{"compound": "tetragonal K₄NaIn₂SbTe₄S₄", "space_group": "P4̄2m, tetragonal", "method": "r2SCAN+rVV10", "formation energy [eV atom⁻¹]": -0.92}
{"compound": "monoclinic NaLaCdTeO₆", "space_group": "Pc, monoclinic", "method": "HSEsol", "formation energy [eV atom⁻¹]": -1.96}
{"compound": "monoclinic calcium copper zinc oxide Ca₇CuZn₈O₁₆", "space_group": "P2₁, monoclinic", "method": "r2SCANh", "formation energy [eV atom⁻¹]": -2.22}
{"compound": "orthorhombic Ni₈Cu₃ZnGa₂Ge₅", "space_group": "Amm2, orthorhombic", "method": "r2SCAN", "formation energy [eV atom⁻¹]": -0.17}
{"compound": "cubic HfCo₃ intermetallic", "space_group": "Pm3̄m, cubic", "method": "r2SCAN", "formation energy [eV atom⁻¹]": -0.08}
{"compound": "tetragonal cadmium palladium indium telluride CdPdIn₂Te₄", "space_group": "I4̄2m, tetragonal", "method": "r2SCAN+rVV10", "formation energy [eV atom⁻¹]": -0.36}
{"compound": "triclinic barium copper niobium oxide Ba₇CuNb₁₆O₄₈", "space_group": "P1, triclinic", "method": "r2SCANh", "formation energy [eV atom⁻¹]": -3.03}
{"compound": "monoclinic Ba₃(O₂)₄", "space_group": "C2/m, monoclinic", "method": "r2SCAN", "formation energy [eV atom⁻¹]": -1.67}
{"compound": "BaSrTi2O6", "space_group": "P4/mmm", "method": "HSE06", "formation energy [eV atom⁻¹]": -3.25}
{"compound": "tetragonal Fe₆Ge₂N", "space_group": "I4/mmm, tetragonal", "method": "r2SCAN", "formation energy [eV atom⁻¹]": -0.01}
{"compound": "Zn3Be10S13", "space_group": "P63", "method": "r2SCAN", "formation energy [eV atom⁻¹]": -1.15}
{"compound": "hexagonal rubidium iridium oxide RbIrO₃", "space_group": "P6₃/mmc, hexagonal", "method": "r2SCAN", "formation energy [eV atom⁻¹]": -1.16}
{"compound": "Ta7WSi16", "space_group": "P222", "method": "r2SCAN", "formation energy [eV atom⁻¹]": -0.39}
{"compound": "monoclinic zinc disulfate (ZnS₂O₇)", "space_group": "P2₁/c, monoclinic", "method": "r2SCAN", "formation energy [eV atom⁻¹]": -1.42}
{"compound": "orthorhombic manganese dioxide (MnO₂)", "space_group": "Pbcn, orthorhombic", "observed": "MnO2 (phase not stated): formation enthalpy -520.1 kJ/mol (298 K)", "method": "r2SCAN+U", "formation energy [eV atom⁻¹]": -1.82}
{"compound": "Ti5MoN6", "space_group": "P4/mmm", "method": "r2SCAN", "formation energy [eV atom⁻¹]": -1.65}
{"compound": "tetragonal Li₄Sn intermetallic", "space_group": "I4/m, tetragonal", "method": "r2SCAN+rVV10", "formation energy [eV atom⁻¹]": -0.38}
{"compound": "cubic YMgPd₂ intermetallic", "space_group": "Fm3̄m, cubic", "method": "r2SCAN", "formation energy [eV atom⁻¹]": -0.79}
{"compound": "monoclinic lutetium yttrium copper oxide LuY₂CuO₆", "space_group": "P2/c, monoclinic", "method": "r2SCAN", "formation energy [eV atom⁻¹]": -3.06}
{"compound": "LaNb2C3", "space_group": "Immm", "method": "r2SCAN", "formation energy [eV atom⁻¹]": -0.51}
{"compound": "triclinic magnesium vanadium oxide MgV₄O₁₀", "space_group": "P1̄, triclinic", "method": "r2SCAN+U", "formation energy [eV atom⁻¹]": -2.50}
{"compound": "rhombohedral Mg₃HgB₆O₁₃", "space_group": "R3m, rhombohedral", "method": "r2SCAN", "formation energy [eV atom⁻¹]": -2.54}
{"compound": "tetragonal WMo₁₄ intermetallic", "space_group": "I4/m, tetragonal", "method": "r2SCAN", "formation energy [eV atom⁻¹]": 0.00}
{"compound": "triclinic VSi₂O₆", "space_group": "P1̄, triclinic", "method": "r2SCAN+U", "formation energy [eV atom⁻¹]": -2.88}
{"compound": "WC", "space_group": "Fm-3m", "observed": "WC (hexagonal, P-6m2): formation enthalpy -38.1 kJ/mol (298 K, error above 10%)", "method": "r2SCAN", "formation energy [eV atom⁻¹]": 0.32}
{"compound": "tetragonal La₂Ta₂O₇Cl₂", "space_group": "P4₂/m, tetragonal", "method": "PBEsol", "formation energy [eV atom⁻¹]": -3.02}
{"compound": "orthorhombic hafnium zirconium lead boride Hf₂ZrPbB₅", "space_group": "Cmcm, orthorhombic", "method": "r2SCAN", "formation energy [eV atom⁻¹]": -0.87}
{"compound": "monoclinic Ca₄H₅(NH)(NH₂)", "space_group": "Cm, monoclinic", "method": "r2SCAN", "formation energy [eV atom⁻¹]": -0.68}
{"compound": "tetragonal LiGe₃P₃", "space_group": "I4/m, tetragonal", "method": "r2SCAN+rVV10", "formation energy [eV atom⁻¹]": -0.13}
{"compound": "Mn2AlO6", "space_group": "Cmmm", "method": "r2SCAN", "formation energy [eV atom⁻¹]": -2.17}
{"compound": "InSn3", "space_group": "P-4m2", "method": "r2SCAN+rVV10", "formation energy [eV atom⁻¹]": 0.10}
{"compound": "orthorhombic sodium trisilicate (Na₂Si₃O₇)", "space_group": "Cmc2₁, orthorhombic", "method": "r2SCAN", "formation energy [eV atom⁻¹]": -2.79}